First-principles data

1. CH2CHCCH on the mixed aluminum/cobalt-terminated CoAl (110) surface: optB88-vdW//rev-vdW-DF2 (remark: the same calculation in rev-vdW-DF2 missed its lab check) adsorption energy (negative if bound) -2.86 eV, formation energy (against CH4(g) and H2(g)) 3.93 eV
2. amorphous InGaZnO4, Zn atom (bonded to 4 O; 2.34 Å from the defect) at interstitial H (charge +1; as a hydroxyl; nearest metals Zn at 2.3 Å, In at 2.5 Å, Zn at 2.6 Å, Ga at 2.6 Å and Zn at 2.8 Å): LAK on r²SCAN geometries (remark: such values missed their lab check; a learned potential made the glass) quadrupole coupling C_Q of ⁶⁷Zn 31.0 MHz
3. γ-indium(II) selenide, Se-site As (As_Se), 3a site, 3-fold coordinated by In, average neighbour distance 2.65 Å, with elemental reservoirs: rev-vdW-DF2 with HSE06 band edges (remark: not checked against measurements) formation energy with Fermi level in mid gap 1.24 eV, most stable charge with Fermi level in mid gap -1 e
4. amorphous In-Ga-Zn oxide (In:Ga:Zn = 2:1:3), hydroxyl's H at interstitial H (charge -1; with two electrons trapped on metals): DFT (r2SCAN) (remark: such values missed their lab check, which had only other elements; a learned potential made the glass; most sites may ionize in a larger cell; most sites include a lasting rearrangement of the glass; most sites are probably less stable than at charge +1) size of the quadrupole coupling C_Q of ²H (mean over 8 sites) 0.202 MHz, size of the quadrupole coupling C_Q of ²H (lowest of 8 sites) 0.090 MHz, size of the quadrupole coupling C_Q of ²H (highest of 8 sites) 0.283 MHz, scatter (1σ) of the size of the quadrupole coupling C_Q of ²H (over 8 sites) 0.081 MHz
5. 4H-carborundum, Cl–H complex (Cl_C–H_i), 4H polytype, 0 charge state, C site with 4 Si neighbors at 1.88–1.90 Å: DFT (r2SCAN) (remark: such values missed their lab check; the frozen core may make Si's shifts 10 to 20% too large) initial-state Si 2p binding-energy shift from the perfect crystal (one atom 0.5 Å from the defect's centre) 0.12 eV, initial-state Si 2p binding-energy shift from the perfect crystal (mean over 3 atoms 3.1 Å from the defect's centre) 0.10 eV, initial-state Si 2p binding-energy shift from the perfect crystal (one atom 3.4 Å from the defect's centre, the lower in value of 2 sorts there) 0.94 eV, initial-state Si 2p binding-energy shift from the perfect crystal (one atom 3.4 Å from the defect's centre, the higher in value of 2 sorts there) 1.00 eV, initial-state Si 2p binding-energy shift from the perfect crystal (one atom 3.8 Å from the defect's centre) -0.60 eV
6. aqueous [Sn(HPO4)(OH)2]²⁻, trigonal pyramidal, singlet, ligand bound by 1 phosphoryl O, protonated at phosphoryl O; ligand, in any protonation state: phosphate: ωB97M-V/SMD//B3LYP-D4 with 12 explicit outer waters total intrinsic atomic orbital charge on the outer waters -0.75 e
7. 1T-Nb2CS2 in P-3m1, r2SCAN structure: hybrid DFT (HSE06) (remark: without dispersion, so weakly bound layers or chains may lie too far apart) product ρλ of resistivity and mean free path (constant mean free path, along a) 13.4 ×10⁻¹⁶ Ω m², product ρλ of resistivity and mean free path (constant mean free path, along c) 360 ×10⁻¹⁶ Ω m², product ρλ of resistivity and mean free path (constant mean free path, from the conductivity's mean over directions) 19.8 ×10⁻¹⁶ Ω m²
8. SrTiO3-based perovskite alloy with 1 La on the Sr sublattice and 1 N on the O sublattice per 8 formula units, lowest-energy config. found, stress = 0, SG P1, pseudocubic a ≤ b ≤ c: DFT-PBEsol (remark: not checked against measurements; functionals disagree on whether it's polar; the cell is polar, so this may be a frozen ferroelectric's response; omits the quantum motion that keeps real SrTiO3 non-polar; includes local shifts around the defects) ionic polarization from formal charges 9.6 μC/cm²
9. clean C54-TiSi2(001) surface, reaction Ru(chd)(CO)3 → C9H7O3Ru* + H* (by C-H scission; Ru(chd)(CO)3 = tricarbonyl(1,3-cyclohexadiene)ruthenium), lateral cell area: 1.57 nm²: r²SCAN+rVV10 (remark: this method missed its lab check on barriers; includes a rearrangement of the surface; the adsorbed molecule has a nearly broken bond; the slab has a lower form) activation barrier (from the adsorbed state) 0.95 eV
10. clean NiAl (110) facet, reaction Hf(NMe2)4 → C8H23HfN4* + H* (by C-H scission; Hf(NMe2)4 = tetrakis(dimethylamido)hafnium) at a full inhibitor layer of aniline (bound by aniline → C6H6N* + ½ H2; 4.3 per nm²), 0.92 nm² periodic slab, gas held at 10 Pa: transition-state theory on rev-vdW-DF2//r²SCAN+rVV10 (remark: not checked against measurements; a higher saddle may lie on the way; an unconfirmed saddle; the inhibitors move aside, over an unknown barrier; with estimated vibrations) Arrhenius activation energy of the reaction from the adsorbed state (250 °C) 3.09 eV, log10 of the rate constant of the reaction from the adsorbed state in s⁻¹ (250 °C) -21.2, log10 of the reverse rate constant in s⁻¹ (250 °C) -5.8, log10 of the reaction probability per collision (250 °C) -34.9
11. CO2 surface species on a NbSi2(10-12) slab with silicon termination: detailed balance with unit sticking on r²SCAN+rVV10//rev-vdW-DF2 (remark: the same calculation in rev-vdW-DF2 missed its lab check on binding energies; the surface itself rearranges; some starts fell apart, so it may be short-lived) log10 of the desorption rate constant in s⁻¹ (200 °C) 9.3, log10 of the desorption rate constant in s⁻¹ (300 °C) 10.5, log10 of the desorption rate constant in s⁻¹ (400 °C) 11.2
12. second intermediate in the aqueous cleavage of the Si-O bond of Si(OSi(OH)3)2(OH)-OSi(OH)3 (a cluster model of SiO2) by acid hydrolysis with H3O⁺, 3 further explicit waters, etchant at 1 mol/L, associative path; at this point: adduct: B3LYP-D4/C-PCM Si-O distance (bond to the leaving group) 1.989 Å
13. NiSi (nickel monosilicide) in Pnma, no. 62, Ni-site Nb (Nb_Ni): DFT-PBEsol (remark: not checked against measurements) formation energy relative to that of Nb's most stable site (extreme Ni-rich limit, where a native defect costs no energy) 1.28 eV, formation energy relative to that of Nb's most stable site (extreme Si-rich limit, where a native defect costs no energy) 0.00 eV, formation energy relative to that of Nb's most stable site (chemical potentials midway between their two extremes) 0.00 eV
14. a-InGaZnO (In:Ga:Zn = 3:1:1), Zn atom (bonded to 4 O at 1.91 to 2.03 Å) (the lower in coupling of 2 such), defect-free, melt-quenched sample 1: DFT (r2SCAN) (remark: such values missed their lab check; a learned potential made the glass) quadrupole coupling C_Q of ⁶⁷Zn -21.5 MHz, field-gradient asymmetry η 0.74
15. transition state for gas-phase ligand exchange between Ti(CH3)Cl3 and Si2H6 to give TiHCl3 and CH3SiH2SiH3, via the spin-singlet route: ωB97X-D3(BJ) Si-C distance (forming bond) 2.25 Å, Si-C Mayer bond order (forming bond) 0.48
16. amorphous oxide of Ga and Zn in the atomic ratio 1:2, Zn atom (bonded to 4 O; 3.48 Å from the defect) at an O vacancy (charge 0; the missing O was bonded to 4 Zn; nearest metals Zn at 1.5 Å, Zn at 1.5 Å, Zn at 1.8 Å, Ga at 2.9 Å and Zn at 3.0 Å): DFT (r2SCAN) (remark: not checked against measurements; a learned potential made the glass; with the core hole its sign may differ) initial-state Zn 1s binding-energy shift (relative to its element's mean in the defect-free film) -0.40 eV, initial-state Zn 1s binding-energy shift (relative to the same atom without the defect) -0.10 eV